Simulation summary

formula & space group & functional & result \\
\hline
MgBaGe & P2$_1$3 & r2SCAN & Ba 5p orbital occupancy per atom 6.0; barium 5p band centre (filled states only, valence band top at zero) -13.69 eV; Ge 4s orbital occupancy per atom 1.7; germanium 4s band centre (filled states only, valence band top at zero) -7.62 eV; Ge 4p orbital occupancy per atom 4.4; germanium 4p band centre (filled states only, valence band top at zero) -1.28 eV \\
OsAc$_3$Br$_3$ & P2$_1$/m & r2SCAN+rVV10 & Ac 6d orbital occupancy per atom 1.9; centroid of the occupied Ac 6d PDOS (E$_F$ = 0) -2.84 eV; Ac 5f orbital occupancy per atom 0.3; centroid of the occupied Ac 5f PDOS (E$_F$ = 0) -3.02 eV; Os 5d orbital occupancy per atom 7.0; centroid of the occupied Os 5d PDOS (E$_F$ = 0) -1.92 eV \\
Pt6Ga8Al & R-3 & r2SCAN & Pt 5d orbital occupancy per atom 9.0; centroid of the occupied Pt 5d PDOS (E$_F$ = 0) -4.21 eV; Ga 4s orbital occupancy per atom 1.1; centroid of the occupied Ga 4s PDOS (E$_F$ = 0) -7.46 eV; Ga 4p orbital occupancy per atom 2.1; centroid of the occupied Ga 4p PDOS (E$_F$ = 0) -4.48 eV \\
K2BaPbF6 & P21/c & r2SCAN & Pb 6p orbital occupancy per atom 0.7; lead 6p band centre (filled states only, valence band top at zero) -3.12 eV; F 2p orbital occupancy per atom 5.8; fluorine 2p band centre (filled states only, valence band top at zero) -2.37 eV \\
NbTiCu$_6$Te$_8$ & P$\bar{4}$m2 & r2SCAN+rVV10 & Cu 3d orbital occupancy per atom 9.7; centroid of the occupied Cu 3d PDOS (E$_F$ = 0) -2.43 eV; Ti 3d orbital occupancy per atom 2.9; centroid of the occupied Ti 3d PDOS (E$_F$ = 0) -1.56 eV; Nb 4d orbital occupancy per atom 4.4; centroid of the occupied Nb 4d PDOS (E$_F$ = 0) -2.42 eV \\
Zr$_3$GeO & Cmcm & r2SCAN & Zr 4d orbital occupancy per atom 3.0; centroid of the occupied Zr 4d PDOS (E$_F$ = 0) -2.30 eV; Ge 4s orbital occupancy per atom 1.3; centroid of the occupied Ge 4s PDOS (E$_F$ = 0) -9.27 eV; Ge 4p orbital occupancy per atom 3.0; centroid of the occupied Ge 4p PDOS (E$_F$ = 0) -3.14 eV \\
CaYPt2In4 & Amm2 & r2SCAN & In 5p orbital occupancy per atom 2.3; centroid of the occupied In 5p PDOS (E$_F$ = 0) -3.00 eV \\
CuMn$_3$La$_2$Ge$_4$ & P$\bar{4}$m2 & r2SCAN & La 5d orbital occupancy per atom 2.2; centroid of the occupied La 5d PDOS (E$_F$ = 0) -2.69 eV; La 4f orbital occupancy per atom 0.2; centroid of the occupied La 4f PDOS (E$_F$ = 0) -1.82 eV; Mn 3d orbital occupancy per atom 5.6; centroid of the occupied Mn 3d PDOS (E$_F$ = 0) -3.22 eV \\
MgS & P6$_3$/m & r2SCAN+rVV10 & S 3p orbital occupancy per atom 5.5; sulfur 3p band centre (filled states only, valence band top at zero) -1.17 eV \\
MgNi$_3$P$_4$O$_{14}$ & P2$_1$/c & r2SCAN+U & Ni 3d orbital occupancy per atom 8.2; nickel 3d band centre (filled states only, valence band top at zero) -2.34 eV; P 3p orbital occupancy per atom 1.1; phosphorus 3p band centre (filled states only, valence band top at zero) -5.66 eV; O 2p orbital occupancy per atom 5.1; oxygen 2p band centre (filled states only, valence band top at zero) -3.28 eV \\
Sn$_2$PtRh$_3$ & Pmc2$_1$ & r2SCAN & Rh 4d orbital occupancy per atom 8.5; centroid of the occupied Rh 4d PDOS (E$_F$ = 0) -2.36 eV; Pt 5d orbital occupancy per atom 9.1; centroid of the occupied Pt 5d PDOS (E$_F$ = 0) -3.43 eV; Sn 5s orbital occupancy per atom 1.3; centroid of the occupied Sn 5s PDOS (E$_F$ = 0) -8.54 eV \\
Rb2UO2Se2 & C2/m & r2SCAN+rVV10 & Rb 4p orbital occupancy per atom 6.0; rubidium 4p band centre (filled states only, valence band top at zero) -9.80 eV; U 6d orbital occupancy per atom 2.3; uranium 6d band centre (filled states only, valence band top at zero) -3.72 eV; U 5f orbital occupancy per atom 2.7; uranium 5f band centre (filled states only, valence band top at zero) -2.24 eV \\
BiAg$_2$KCl$_6$ & R3 & r2SCAN+rVV10 & Bi 6p orbital occupancy per atom 1.8; Cl 3p orbital occupancy per atom 5.6; chlorine 3p band centre (filled states only, valence band top at zero) -2.90 eV \\
HoPaN2Se & I4mm & r2SCAN & N 2p orbital occupancy per atom 3.8; nitrogen 2p band centre (filled states only, valence band top at zero) -2.29 eV; Se 4p orbital occupancy per atom 4.7; selenium 4p band centre (filled states only, valence band top at zero) -1.71 eV \\
C$_8$H$_{20}$N$_2$O$_2$Sn & Aea2 & r2SCAN+rVV10 & Sn 5p orbital occupancy per atom 1.4; tin 5p band centre (filled states only, valence band top at zero) -2.04 eV; C 2p orbital occupancy per atom 3.0; carbon 2p band centre (filled states only, valence band top at zero) -5.94 eV; O 2p orbital occupancy per atom 4.8; oxygen 2p band centre (filled states only, valence band top at zero) -2.98 eV \\
Sn5Se4S & I4/mmm & r2SCAN+rVV10 & Sn 5s orbital occupancy per atom 1.9; centroid of the occupied Sn 5s PDOS (E$_F$ = 0) -6.41 eV; Sn 5p orbital occupancy per atom 1.7; Se 4p orbital occupancy per atom 4.5; centroid of the occupied Se 4p PDOS (E$_F$ = 0) -3.74 eV; S 3p orbital occupancy per atom 4.6 \\
SmNiSb2 & P4/nmm & r2SCAN & Sm 5d orbital occupancy per atom 2.3; centroid of the occupied Sm 5d PDOS (E$_F$ = 0) -2.70 eV; Ni 3d orbital occupancy per atom 9.0; centroid of the occupied Ni 3d PDOS (E$_F$ = 0) -1.78 eV; Sb 5s orbital occupancy per atom 1.6; centroid of the occupied Sb 5s PDOS (E$_F$ = 0) -9.71 eV \\
SrPbCN$_2$Cl$_2$ & Cm & r2SCAN & Pb 6s orbital occupancy per atom 1.9; lead 6s band centre (filled states only, valence band top at zero) -6.29 eV; Pb 6p orbital occupancy per atom 1.0; lead 6p band centre (filled states only, valence band top at zero) -3.49 eV; C 2p orbital occupancy per atom 1.9; carbon 2p band centre (filled states only, valence band top at zero) -4.81 eV \\
Y$_5$CaS$_6$ & C2/m & r2SCAN & Y 4d orbital occupancy per atom 2.2; S 3p orbital occupancy per atom 4.8; centroid of the occupied S 3p PDOS (E$_F$ = 0) -5.45 eV \\
RuFeZrSc & F$\bar{4}$3m & r2SCAN & Sc 3d orbital occupancy per atom 1.9; centroid of the occupied Sc 3d PDOS (E$_F$ = 0) -1.72 eV; Zr 4d orbital occupancy per atom 3.1; centroid of the occupied Zr 4d PDOS (E$_F$ = 0) -2.05 eV; Fe 3d orbital occupancy per atom 7.0; centroid of the occupied Fe 3d PDOS (E$_F$ = 0) -0.92 eV \\
ThP$_2$N$_4$ & C2 & r2SCAN & Th 6d orbital occupancy per atom 1.7; thorium 6d band centre (filled states only, valence band top at zero) -3.86 eV; Th 5f orbital occupancy per atom 0.6; thorium 5f band centre (filled states only, valence band top at zero) -2.50 eV; P 3p orbital occupancy per atom 1.7; phosphorus 3p band centre (filled states only, valence band top at zero) -5.95 eV \\
InCd$_2$TlCl$_8$ & C2/m & r2SCAN+rVV10 & Tl 6s orbital occupancy per atom 2.0; thallium 6s band centre (filled states only, valence band top at zero) -2.77 eV; Tl 6p orbital occupancy per atom 0.7; Cd 4d orbital occupancy per atom 10; cadmium 4d band centre (filled states only, valence band top at zero) -7.10 eV; In 5s orbital occupancy per atom 0.8 \\
BaPt2Sb2 & P4/nmm & r2SCAN & Sb 5p orbital occupancy per atom 3.6; centroid of the occupied Sb 5p PDOS (E$_F$ = 0) -3.69 eV \\
Mg$_2$La$_3$SbO$_9$ & P2$_1$/c & r2SCAN & La 5d orbital occupancy per atom 1.2; lanthanum 5d band centre (filled states only, valence band top at zero) -2.33 eV; La 4f orbital occupancy per atom 0.2; lanthanum 4f band centre (filled states only, valence band top at zero) -1.46 eV; Sb 5s orbital occupancy per atom 0.7; antimony 5s band centre (filled states only, valence band top at zero) -7.84 eV \\
C11H18Cl2N4OPdS & P-1 & r2SCAN+rVV10 & C 2p orbital occupancy per atom 2.9; carbon 2p band centre (filled states only, valence band top at zero) -5.32 eV; O 2p orbital occupancy per atom 4.9; oxygen 2p band centre (filled states only, valence band top at zero) -2.54 eV; S 3p orbital occupancy per atom 2.7; sulfur 3p band centre (filled states only, valence band top at zero) -4.33 eV \\
Sn$_4$Au$_3$ScSr$_2$ & P$\bar{4}$m2 & r2SCAN & Sc 3d orbital occupancy per atom 1.8; centroid of the occupied Sc 3d PDOS (E$_F$ = 0) -1.46 eV; Au 5d orbital occupancy per atom 9.7; centroid of the occupied Au 5d PDOS (E$_F$ = 0) -4.85 eV; Sn 5s orbital occupancy per atom 1.6; centroid of the occupied Sn 5s PDOS (E$_F$ = 0) -7.29 eV \\
AuScGe & P$\bar{6}$2m & r2SCAN & Sc 3d orbital occupancy per atom 1.9; centroid of the occupied Sc 3d PDOS (E$_F$ = 0) -2.43 eV; Au 5d orbital occupancy per atom 9.6; centroid of the occupied Au 5d PDOS (E$_F$ = 0) -5.57 eV; Ge 4s orbital occupancy per atom 1.5; centroid of the occupied Ge 4s PDOS (E$_F$ = 0) -9.38 eV \\
In$_4$CuMg & I4/mcm & r2SCAN & Cu 3d orbital occupancy per atom 9.7; centroid of the occupied Cu 3d PDOS (E$_F$ = 0) -3.45 eV; In 5s orbital occupancy per atom 1.3; centroid of the occupied In 5s PDOS (E$_F$ = 0) -5.12 eV; In 5p orbital occupancy per atom 2.2; centroid of the occupied In 5p PDOS (E$_F$ = 0) -3.30 eV \\
Ni6Sn2P & P-62m & r2SCAN & Ni 3d orbital occupancy per atom 8.9; centroid of the occupied Ni 3d PDOS (E$_F$ = 0) -2.37 eV; Sn 5s orbital occupancy per atom 1.4; centroid of the occupied Sn 5s PDOS (E$_F$ = 0) -8.80 eV; Sn 5p orbital occupancy per atom 3.1; centroid of the occupied Sn 5p PDOS (E$_F$ = 0) -4.31 eV \\
Ga$_3$NiBa & Cmcm & r2SCAN & Ga 4p orbital occupancy per atom 2.3; centroid of the occupied Ga 4p PDOS (E$_F$ = 0) -2.68 eV \\
Sn4SbSe7 & Cm & r2SCAN+rVV10 & Se 4p orbital occupancy per atom 4.5; centroid of the occupied Se 4p PDOS (E$_F$ = 0) -3.14 eV \\
Cu$_2$BiF$_8$ & I222 & r2SCAN+U & F 2p orbital occupancy per atom 5.6; centroid of the occupied F 2p PDOS (E$_F$ = 0) -3.12 eV \\